DFT results

r²SCAN+rVV10 gives Tl3SeBr [Cmcm] a net magnetic moment of 0.00 μB/atom. r²SCAN+rVV10 predicts that K3BiAs6Se12 [P-3] has a net magnetic moment of 0.00 μB/atom.